formula & system & method & remark & result \\
\hline
H/Si(001)-(2×1) (fully covered apart from the reacting sites) & band of the umbrella of SiH3 bonded to Si (one mode per cell) at the reacting site after the step Si2H6(g) → Si2H5* + H* (at the two atoms of one dimer (bare Si and bare Ge)), 2.4 nm² cell & PBEsol & the product may have lower forms & harmonic wavenumber 812 cm-1 \\
α-cristobalite SiO2(101) with 4.9 single silanols per nm² & band of the O-H stretch of weakly hydrogen-bonded OH bonded to Si (one mode per cell) at the reacting site before the step O-H* + Si(nPr)Cl3 → O-Si(nPr)Cl2* + HCl, 1.6 nm² cell & r²SCAN+rVV10 & such values missed their lab check in r2SCAN+rVV10 & harmonic wavenumber 3697 cm-1; harmonic wavenumber with D in place of H 2693 cm-1 \\